We ran HSE03 on HfNiSi (space group F-43m) and found that its calculated band gap is 0.8 eV.